Task: estimate the TASK on r²SCAN geometries result for In2O3 (Ia-3) with W on 6.25% of the In sites (1.9×10²¹ cm⁻³) (periodic array of neutral dopants, site beside 6 O, at the undoped r2SCAN lattice, site symmetry 2, no spin-orbit coupling) (remark: not checked against measurements; another form is close in energy, and other methods may prefer it).
Answer: proportion of the CBM wavefunction residing on W 3.1 % and exchange splitting of the conduction band minimum (minority minus majority spin) 0.099 eV

Q: What does TASK on r²SCAN geometries give for C2/m β-Ga<sub>2</sub>O<sub>3</sub> with 8.33% W-for-Ga substitution (3.2×10²¹ dopants per cm³) (periodic neutral impurity centers of C<sub>1h</sub> symmetry, 6 O in the first coordination shell, pristine r2SCAN lattice vectors, non-SOC calculation) (remark: not checked against measurements)?
A: The proportion of the CBM wavefunction residing on W is 4.5 % and the exchange splitting of the conduction band minimum (minority minus majority spin) is 0.095 eV.

Task: estimate the HSE06 on r²SCAN geometries result for W-substituted InGaZnO<sub>4</sub> (R3m, 11.1% of the Zn sublattice, 1.4×10²¹ cm⁻³) (gallium and zinc occupying different crystal layers, neutral dopant superlattice, r2SCAN cell parameters of the undoped host, site symmetry m (C<sub>s</sub>), SOC excluded) (remark: not checked against measurements).
Answer: proportion of the CBM wavefunction residing on W 0.9 % and exchange splitting of the conduction band minimum (minority minus majority spin) 0.033 eV

Q: What does LAK on r²SCAN geometries give for W-substituted InGaZnO<sub>4</sub> (R3m, 11.1% of the In sublattice, 1.4×10²¹ cm⁻³) (gallium and zinc occupying different crystal layers, neutral dopant superlattice, r2SCAN cell parameters of the undoped host, site symmetry m (C<sub>s</sub>), SOC excluded) (remark: not checked against measurements; dopant states pin the Fermi level, so the carrier count is an estimate)?
A: The proportion of the CBM wavefunction residing on W is 6.4 % and the exchange splitting of the conduction band minimum (minority minus majority spin) is 0.095 eV.